Calculated properties

[rev-vdW-DF2] Ti(HCl)(NH2)Cl3(ads) on TiN(100) with N/Ti termination: Ti–N bond distance in the adsorbate = 2.07 Å, N–H bond distance in the adsorbate = 1.02 Å